Calculated properties

Formula & System & Functional & Remark & Electronic adsorption energy ΔE$_{ads}$, exothermic negative [eV] \\
\hline
adsorbed H$_2$S on bare Pd(111) & non-dissociative adsorption, θ = 0.95 nm⁻² & vdW-DF2 & the same calculation in r2SCAN+rVV10 missed its lab check & -0.63 \\